Computed values

We ran DFT (r2SCAN) on a Ce substitutional on Ti (Ce_Ti) in ramsdellite-type titanium(IV) oxide (substitution level 1/8) and found that its substitution energy E_sub is 0.35 eV.
We ran hybrid DFT (HSE06) on an Ir substitutional on Nb (Ir_Nb) in BaNb2O6 (barium metaniobate) [Pbam, #55] (substitution level 1/8) and found that its substitution energy E_sub is 8.54 eV.
When a Cd substitutional on Au (Cd_Au) in Ti3Co2Au3 [P-62m, #189] (substitution level 1/9) is calculated with DFT (r2SCAN), the substitution energy E_sub is 0.61 eV.
When a La substitutional on Sr (La_Sr) in SrCoGa5 [P4/mmm, #123] (substitution level 1/4) is calculated with r2SCAN+SOC, the substitution energy E_sub is -1.30 eV.